DFT results

reaction GaH(NH$_{2}$)$_{2}$(g) + e⁻ → Ga(NH$_{2}$)$_{2}$(g) + H⁻(g) by ωB97M-V//ωB97X-D3(BJ) (remark: not checked against measurements) => thermodynamic threshold (T = 0 K) 2.79 eV
gas-phase dissociative electron attachment e⁻ + HfCl(NMe2) → HfCl⁻ + NMe2 by CCSD(T)//ωB97X-D3(BJ) (remark: not checked against measurements; the spin-orbit correction may lower a closed shell slightly too much) => thermodynamic threshold (T = 0 K) 3.80 eV
electron-induced heterolytic dissociation CH$_{2}$NH$_{2}$ → NH$_{2}$⁻ + CH$_{2}$⁺ in the gas phase, parent molecule: aminomethyl radical by CCSD(T)//ωB97X-D3(BJ) (remark: not checked against measurements) => thermodynamic threshold (T = 0 K) 13.90 eV
gas-phase ion-pair formation e⁻ + AuCl(CNMe) → AuCl⁻ + CNMe⁺ + e⁻, CNMe: methyl isocyanide by B2GP-PLYP-D3(BJ)//ωB97X-D3(BJ) (remark: not checked against measurements) => thermodynamic threshold (T = 0 K) 12.11 eV
the gas-phase dissociative electron attachment e⁻ + ZrF2(OH) → ZrF(OH) + F⁻ by PBE0-D3(BJ)//ωB97X-D3(BJ) (remark: not checked against measurements; a ground state's spin is unsure) => thermodynamic threshold (T = 0 K) 3.57 eV
the gas-phase dissociative ionization e⁻ + SnMe2Cl2 → SnMeCl2⁺ + CH3 + 2 e⁻ by PBE0-D3(BJ)//ωB97X-D3(BJ) (remark: not checked against measurements) => thermodynamic threshold (T = 0 K) 10.59 eV
gas-phase dissociative ionization e⁻ + CF3C≡CF → CF3 + C2F⁺ + 2 e⁻, parent molecule: tetrafluoropropyne by ωB97M-V//ωB97X-D3(BJ) => thermodynamic threshold (T = 0 K) 16.39 eV
the gas-phase ion-pair formation e⁻ + SF2 → SF⁺ + F⁻ + e⁻ by r2SCAN-D4//ωB97X-D3(BJ) (remark: not checked against measurements) => thermodynamic threshold (T = 0 K) 10.54 eV
the gas-phase dissociative electron attachment e⁻ + SiF2(OEt) → SiF(OEt)⁻ + F by CCSD(T)//ωB97X-D3(BJ) (remark: not checked against measurements) => thermodynamic threshold (T = 0 K) 4.54 eV
process CF$_{3}$CH$_{2}$I(g) + e⁻ → CF$_{3}$CHI(g) + H⁺(g) + 2e⁻, parent molecule: 1,1,1-trifluoro-2-iodoethane by r2SCAN-D4//ωB97X-D3(BJ) => thermodynamic threshold (T = 0 K) 17.62 eV
process MoF$_{4}$Cl$_{2}$(g) + e⁻ → MoF$_{4}$Cl(g) + Cl⁺(g) + 2e⁻ by CCSD(T)//ωB97X-D3(BJ) (remark: not checked against measurements; some of this molecule's thresholds have a large triples correction) => thermodynamic threshold (T = 0 K) 14.67 eV
gas-phase dissociative ionization e⁻ + BMe(NMe2)2 → B(NMe2)2 + CH3⁺ + 2 e⁻ by r2SCAN-D4//ωB97X-D3(BJ) (remark: not checked against measurements) => thermodynamic threshold (T = 0 K) 14.06 eV
gas-phase ion-pair formation e⁻ + AsH2(tBu) → AsH2⁻ + tBu⁺ + e⁻ by PBE0-D3(BJ)//ωB97X-D3(BJ) (remark: not checked against measurements) => thermodynamic threshold (T = 0 K) 7.86 eV
the gas-phase dissociative ionization e⁻ + SiBr(NMe2) → SiBr + NMe2⁺ + 2 e⁻ by B2GP-PLYP-D3(BJ)//ωB97X-D3(BJ) (remark: not checked against measurements; a ground state's spin is unsure; the ion is taken intact, though it has a lower isomer) => thermodynamic threshold (T = 0 K) 12.81 eV
process VO$_{2}$Cl(g) + e⁻ → VOCl(g) + O⁺(g) + 2e⁻ by CCSD(T)//ωB97X-D3(BJ) (remark: not checked against measurements; some of this molecule's thresholds have a large triples correction) => thermodynamic threshold (T = 0 K) 19.32 eV
gas-phase dissociative ionization e⁻ + i-C3F7OCH3 → i-C3F7⁺ + OCH3 + 2 e⁻, parent molecule: heptafluoroisopropyl methyl ether by r2SCAN-D4//ωB97X-D3(BJ) => thermodynamic threshold (T = 0 K) 13.59 eV
the gas-phase dissociative ionization e⁻ + FeCpH(CO)2 → FeCpH(CO)⁺ (rearranged) + CO + 2 e⁻ by B2GP-PLYP-D3(BJ)//ωB97X-D3(BJ) (remark: not checked against measurements) => thermodynamic threshold (T = 0 K) 9.61 eV
CO⁺ + CoH + 2e⁻ fragmentation channel of gas-phase CoH(CO) under electron impact by PBE0-D3(BJ)//ωB97X-D3(BJ) (remark: not checked against measurements; the double hybrid and the other functionals disagree) => thermodynamic threshold (T = 0 K) 15.55 eV
gas-phase ion-pair formation e⁻ + TaO(OMe)3 → TaO(OMe)2⁺ + OCH3⁻ + e⁻ by PBE0-D3(BJ)//ωB97X-D3(BJ) (remark: not checked against measurements) => thermodynamic threshold (T = 0 K) 10.64 eV
reaction RuOCl(g) + e⁻ → RuO⁺(g) + Cl⁻(g) + e⁻ by CCSD(T)//ωB97X-D3(BJ) (remark: not checked against measurements; some of this molecule's thresholds have a large triples correction; a ground state's spin is unsure; spin-contaminated) => thermodynamic threshold (T = 0 K) 8.62 eV
reaction InBr$_{2}$I(g) + e⁻ → InBr$_{2}$(g) + I⁻(g) by PBE0-D3(BJ)//ωB97X-D3(BJ) (remark: not checked against measurements) => thermodynamic threshold (T = 0 K) -0.40 eV
gas-phase DEA reaction NbF$_{2}$Cl$_{2}$ + e⁻ → NbFCl$_{2}$⁻ + F by CCSD(T)//ωB97X-D3(BJ) (remark: not checked against measurements) => thermodynamic threshold (T = 0 K) 3.85 eV
H-atom loss on electron ionization of gaseous TiH$_{2}$Cl (products: TiHCl⁺ + H + 2 e⁻) by ωB97M-V//ωB97X-D3(BJ) (remark: not checked against measurements) => thermodynamic threshold (T = 0 K) 10.31 eV
gas-phase dissociative ionization e⁻ + Mo(NtBu)H2 → Mo(NtBu)H + H⁺ + 2 e⁻ by r2SCAN-D4//ωB97X-D3(BJ) (remark: not checked against measurements) => thermodynamic threshold (T = 0 K) 16.35 eV